Computed values

formula; symmetry; case; method; remark; result
surface reaction Hf(NH₂)Cl₄(ads) → Hf(HCl)(NH)Cl₃(ads) on HfN(100) with Hf/N termination; -; -; harmonic transition-state theory on rev-vdW-DF2; "this method missed its lab check on barriers; no saddle was found on the path"; "base-10 logarithm of the forward reaction rate constant in s⁻¹ at 200 °C -3.6; base-10 logarithm of the forward reaction rate constant in s⁻¹ at 300 °C -0.4; base-10 logarithm of the forward reaction rate constant in s⁻¹ at 400 °C 1.9"
Ge(001)-2x1:Cl; -; "reaction AsH3(g) + Cl* → AsH2* + HCl(g) (exchange with a surface group; the two bonds swap partners) at a surface Sn atom next to Ge, lateral cell area of 2.56 nm²"; r2SCAN+rVV10; -; "d(As–Sn) at the TS (bond formed) 2.63 Å; d(H–Cl) at the TS (bond formed) 1.86 Å; d(As–H) at the TS (bond cleaved) 1.58 Å; d(Sn–Cl) at the TS (bond cleaved) 3.77 Å; minimum possible magnitude of the imaginary frequency at the saddle point 314 1/cm"
O_i near the SiO₂/Si₀.₅Ge₀.₅(001) interface, Si₀.₅Ge₀.₅ strained to Si; -; 0.4 Å into the Si0.5Ge0.5 from interface 1, bonded to 1 Ge + 1 Si at charge 0; HISS; "one site in one model; shallow levels aren't counted; includes a wider rearrangement of the stack"; q (E_VBM ≤ E_F ≤ E_CBM, Si₀.₅Ge₀.₅) 0.00 e
solution-phase equilibrium [Pd(CH₃N₅)(OH)(H₂O)₂]⁺ ⇄ [Pd(CH₂N₅)(OH)(H₂O)₂] + H⁺ (solvent: water); -; ligand, in any protonation state: 5-aminotetrazolate; ωB97M-V/SMD//B3LYP-D4 with 12 explicit outer waters plus a DLPNO-CCSD(T) correction found without them; "the same calculation in ωB97M-V/SMD missed its lab check; the method's mean absolute error on like measurements is 1.9 log units"; −log K_a at 25 °C 4.3
the reaction CNH2* → CNH* + H* on Co/Si-terminated CoSi2(110); -; -; harmonic transition-state theory on RPBE//rev-vdW-DF2; -; "base-10 logarithm of the forward reaction rate constant in s⁻¹ at 200 °C 2.0; base-10 logarithm of the forward reaction rate constant in s⁻¹ at 300 °C 3.9; base-10 logarithm of the forward reaction rate constant in s⁻¹ at 400 °C 5.2; log10 k_b (s⁻¹ per site, unit coverages) at 300 °C 2.4"
amorphous phase of In-Ga-Zn-O with 1:3:6 cation stoichiometry; -; "O atom (bonded to 2 Ga and 1 Zn; 3.44 Å from the defect) at an O vacancy holding one H (charge -1; as H on metal; the missing O was bonded to 1 Ga and 3 Zn; nearest metals Ga at 1.8 Å, Zn at 2.0 Å, Zn at 2.0 Å, Zn at 2.6 Å and In at 3.3 Å)"; r²SCAN; "such values missed their lab check; a learned potential made the glass; it may ionize in a larger cell; metals trap two of the electrons, and in HSE06 such forms are almost never as stable as charge +1"; "NQCC C_Q for ¹⁷O 4.79 MHz; EFG tensor asymmetry 0.34"
reaction Ru(acac)2(CO)2* → Ru(CH3C(O)CC(CH3)O)(acac)(CO)2* + H* on Al-terminated RuAl(100); -; acac: acetylacetonate; rev-vdW-DF2; "this method puts whole depositions too far uphill; a bond is so stretched that an adsorbate may be little more than its pieces"; reaction energy with each species adsorbed separately -0.32 eV
GaN (gallium nitride); -; boron atom occupying a gallium lattice site adjacent to a lithium atom occupying a gallium lattice site (BGa–LiGa), net spin moment: 1 μB for charge -1, 0 μB for charge -2; HISS; -; "offset ΔQ of the potential energy curve minima for charge states -1 and -2 1.80 amu^½ Å; largest single-atom relaxation between charge states -1 and -2 0.27 Å"
single Ga-for-Al substitution in the terminating Al plane of NiAl(100); -; -; rev-vdW-DF2; "this method missed its lab check on pure metals; the clean slab may be magnetic"; Ga-on-Al defect formation energy E_f (chemical potentials: gas-phase GaH₃ − 3/2 H₂ for Ga, elemental solid for Al) -1.35 eV
Ge (germanium); Fd3̄m; ordered alloy with B on 1 of 16 Ge sites, cell formula Ge₁₅B, SG F4̄3m, charge 0, shear plane (111), shear direction [112̄], other σ_ij = 0; GGA-PBEsol; -; "shear stress (true) at 21% applied shear strain 5.27 GPa; shear stress (true) at 24.5% applied shear strain 5.19 GPa; shear stress (true) at 28% applied shear strain 5.09 GPa"
Ir(111) (clean surface); -; ordered monolayer of the carboxylic acid C13H10O2 (R-COOH → RCOO* + ½ H2, R = biphenyl-4-yl), Γ = 5.24 molecules nm⁻², 2/cell; optB88-vdW on rev-vdW-DF2 geometries; "not checked against measurements; noisy by about 0.05 eV"; work function of the bare surface 5.77 eV
the reaction Ni(tmeda)Cl2* + AlH(CH3)2* → Ni(tmeda)Cl* + AlH(CH3)2Cl* on Al-terminated Ni2Al3(10-11); -; tmeda: tetramethylethylenediamine; rev-vdW-DF2; "a lower path, on which other bonds change too, may exist; a much lower path may exist"; "Ni-Cl separation at the saddle point for the dissociating bond 3.38 Å; forming Cl-Al bond distance at the TS 3.72 Å; magnitude of the imaginary vibrational wavenumber at the saddle point, slab kept rigid 33 1/cm; Q_ads^TS (Bader, net) -3.17 e; E_ZPE(TS) − E_ZPE(IS) -0.02 eV"
NiSi₂ (nickel disilicide); Fm3̄m; scandium atom occupying a nickel lattice site (ScNi), element-rich limits at μ_i = μ_i(pure element) or where a vacancy formation energy reaches zero, other compounds neglected; RPBE on r2SCAN geometries; not checked against measurements; "dissolution energy of Sc from bulk Sc (Ni-rich) 2.89 eV; dissolution energy of Sc from bulk Sc (Si-rich) 1.95 eV"
surface obtained by adding 21.2 H atoms per nm² to bare W(110); -; recoil ejection of W from the surface, outward normal kick, W site with 10 W-W and 4 W-H bonds to the surface, 1.21 Å down from the uppermost atom, 0.85 nm² surface cell at 0 K; r2SCAN molecular dynamics; "this method missed its lab check on differences between elements' cohesive energies; the free atom's calculated spin isn't the real one's; it passes close to another atom"; threshold energy for recoil ejection of W in the form of WH₄ 10.5 eV
Mo((CH3)3CN)2(N(CH3)2)2 adsorbed on Mo(321) precovered with 5.4 Si per nm²; -; lateral cell area: 1.67 nm²; rev-vdW-DF2; -; "adsorbate net charge from Bader charge analysis -1.85 e; change in surface work function after adsorption -1.17 eV; wavenumber of the stiffest harmonic adsorbate mode 3122 1/cm"
amorphous phase of In-Ga-Zn-O with 3:2:1 cation stoichiometry; -; "O atom (neighbours Ga at 1.95 Å (which has 3 O), In at 2.14 Å (5 O), In at 2.15 Å (6 O), In at 2.36 Å (6 O); 3.03 Å from the defect) at an O vacancy holding one H (charge +1; as H on metal; the missing O was bonded to 1 In, 1 Ga and 2 Zn; nearest metals Ga at 1.9 Å, Zn at 2.3 Å, In at 2.5 Å, Zn at 2.6 Å and Ga at 3.2 Å)"; r²SCAN; "not checked against measurements; a learned potential made the glass; includes a lasting rearrangement of the glass; without the cell's charged background, about 0.2 eV higher per unit of positive charge; with the core hole its sign may differ"; "O 1s BE shift (initial state only) vs. mean O BE of the defect-free film 0.98 eV; O 1s binding energy shift in the initial-state approximation, relative to the same atom without the defect 1.04 eV"